First-principles data

According to r2SCAN+rVV10, the reaction O-H* + MoCl5 → O-MoCl4* + HCl at a full inhibitor layer of pivalic acid (bound by tBuCOOH + OH* → C5H9O2* + H2O; 2.8 per nm²) on amorphous SiO2 with 4.1 OH per nm² (1.45 nm² cell) (remark: not checked against measurements; one patch of a glass that a learned potential made; the slab has a lower form) has a transition-state energy (relative to the separated reactants) of 0.96 eV, an activation barrier (from the adsorbed state) of 1.88 eV, a shift of the transition-state energy by the inhibitor (inhibited less uninhibited surface, each at its best site) of 1.37 eV, a reaction energy (from the separated reactants to the adsorbed products) of -0.58 eV and a reaction energy (from the separated reactants to the separated products) of -0.30 eV.